First-principles data

r²SCAN+rVV10 gives tetragonal CrMoTa₄ (P4/mmm, no. 123) an electronic DOS in a window of about ±0.4 eV centered on the Fermi energy of 0.984 states/eV per atom. HLE17 gives orthorhombic Si₈C₂Sn₅Ge (Amm2, no. 38) an electronic DOS in a window of about ±0.4 eV centered on the Fermi energy of 0.145 states/eV per atom. DFT (LDA) gives tetragonal SnPb₂SrO (P4/mmm, no. 123) an electronic DOS in a window of about ±0.4 eV centered on the Fermi energy of 0.240 states/eV per atom, a G_VRH of 32.80 GPa, a modulus of elasticity (Hill average) of 83.63 GPa, a max. Γ phonon freq. (computed cell) of 366.0 cm⁻¹, a Voigt-Reuss-Hill Poisson ratio ν_VRH of 0.275 and a longitudinal sound speed in the polycrystalline material of 3.491 km s⁻¹. OFR2 predicts that a bismuth atom occupying a tellurium lattice site (Bi(Te)) (site 3 of 3) in triclinic In₂Sb₂Se₃Te₃ (P1, no. 1) (site fraction 1/9) has an electronic DOS in a window of about ±0.4 eV centered on the Fermi energy of 0.289 states/eV per atom. DFT (LDA) predicts that Au substituting for Zn (site 1 of 3) in Hf6CuZn5 (C2/m) (1 in 10) has an electronic DOS in a window of about ±0.4 eV centered on the Fermi energy of 0.694 states/eV per atom. DFT-HSE06 predicts that an arsenic atom occupying a phosphorus lattice site (As(P)) (7-fold site) in orthorhombic Sc₃P₂ (Pnma, no. 62) (site fraction 1/16) has an electronic DOS in a window of about ±0.4 eV centered on the Fermi energy of 0.471 states/eV per atom. DFT-HSE06 predicts that a tin atom occupying a magnesium lattice site (Sn(Mg)) in trigonal Cu₂MgSrSi₂ (P-3m1, no. 164) (site fraction 1/4) has an electronic DOS in a window of about ±0.4 eV centered on the Fermi energy of 0.353 states/eV per atom. DFT-HSE06 gives a gallium atom occupying a silicon lattice site (Ga(Si)) in orthorhombic WHfSi (Pnma, no. 62) (site fraction 1/8) an electronic DOS in a window of about ±0.4 eV centered on the Fermi energy of 0.280 states/eV per atom. HSE12s predicts that Te substituting for Se (site 1 of 3) in Ta5Se8 (C2/m) (1 in 16) has an electronic DOS in a window of about ±0.4 eV centered on the Fermi energy of 0.373 states/eV per atom. DFT-r2SCAN predicts that monoclinic BiTa₄S₇ (Cm, no. 8) (intermediate defect pair) has an electronic DOS in a window of about ±0.4 eV centered on the Fermi energy of 0.473 states/eV per atom. DFT-PBEsol gives tetragonal VTi₂Zr (P4/mmm, no. 123) an electronic DOS in a window of about ±0.4 eV centered on the Fermi energy of 1.581 states/eV per atom. SG4 predicts that trigonal RuMo₂NbN₄ (P3m1, no. 156) has an electronic DOS in a window of about ±0.4 eV centered on the Fermi energy of 0.529 states/eV per atom. BEEF-vdW gives a neutral titanium vacancy defect (v(Ti)) (site 2 of 2) in monoclinic Ti₃C₂O (C2/m, no. 12) (36-atom host supercell) an electronic DOS in a window of about ±0.4 eV centered on the Fermi energy of 0.309 states/eV per atom. rev-vdW-DF2 gives a boron atom occupying a phosphorus lattice site (B(P)) in hexagonal NiMgP (P6₃/mmc, no. 194) (site fraction 1/8) an electronic DOS in a window of about ±0.4 eV centered on the Fermi energy of 0.439 states/eV per atom. r²SCAN+SOC gives tetragonal MoW₈ (I4/mmm, no. 139) an electronic DOS in a window of about ±0.4 eV centered on the Fermi energy of 0.430 states/eV per atom. DFT-r2SCAN predicts that a neutral copper antisite on the tantalum site (Cu(Ta)) in cubic Cu₄RhTa (F-43m, no. 216) (24-atom host supercell) has an electronic DOS in a window of about ±0.4 eV centered on the Fermi energy of 0.490 states/eV per atom.